DFT results

DFT-LDA predicts that TiFeCoIn (F-43m) has a ΔH<sub>f</sub> of -0.30 eV atom⁻¹.